{"compound": "In₇P₄Sb₃", "space_group": "R3m, no. 160", "method": "MACE-MPA-0 (machine-learned potential)", "lowest optical phonon at the zone centre (negative if imaginary) [cm⁻¹]": 20.60}
{"compound": "MgAu₂SiS₂Se₂", "space_group": "C2, no. 5", "method": "DFT-HSE06", "remark": "doubtful: it relaxed to a cell whose proportions differ from the given one's by over 8%", "electron effective mass [m_e]": 0.77}
{"compound": "KAgBa₂Sb₂", "space_group": "P-6m2, no. 187", "method": "DFT-HSE06", "density of states within about 0.4 eV of the Fermi level [states/eV per atom]": 0.129}
{"compound": "Na3VTe4", "space_group": "P-43m", "method": "DFT-PBEsol", "bulk modulus [GPa]": 6}